Simulation summary

Compound & System & Functional & Effective coordination number of Ga & Mean bond length of Ga [Å] & Effective coordination number of Ti & Mean bond length of Ti [Å] & Effective coordination number of Mg & Mean bond length of Mg [Å] \\
\hline
Mg-Ti codoped zincblende GaN with 16.7% and 16.7% of the cations replaced, respectively & stress-free, one quasi-random Ga32Mg8Ti8N48 cell & r2SCAN+rVV10 & 3.9 & 1.949 & 4.0 & 1.923 & 4.0 & 2.050 \\